DFT results

According to ωB97M-V/SMD//B3LYP-D4, aqueous In-O scission with HF<sub>2</sub>⁻ as the etching species (In(OH)<sub>2</sub>(H<sub>2</sub>O)-OIn(OH)<sub>2</sub>(H<sub>2</sub>O) cluster for In<sub>2</sub>O<sub>3</sub>) (with 3 extra explicit water molecules and 1 M etchant, route where the new group first attaches to the metal) (remark: this method missed its lab check; includes the metal's uptake of water; the metal may hold too few waters; forms with a further bridge, which can be much lower, were left out) has a free energy of the pre-reaction complex with respect to the isolated reactants at 25 °C of -25.2 kJ/mol, a first transition-state free energy referenced to the reactants at infinite separation (indium–fluorine bond formation, 25 °C) of -19.7 kJ/mol, a ΔG of the first intermediate (bond unbroken, new non-aqua ligand on the metal) vs. separated reactants at 25 °C of -67.4 kJ/mol, a G<sub>rel</sub>(TS2) at 25 °C (In–F bond making, isolated reactants = 0) of -49.0 kJ/mol, a free energy of intermediate 2, with the bond unbroken and a new non-aqua ligand on the metal centre, relative to the isolated reactants at 25 °C of -86.7 kJ/mol and a Gibbs free energy of TS3 (In-O bond cleavage) relative to the separated reactants at 25 °C of -51.8 kJ/mol.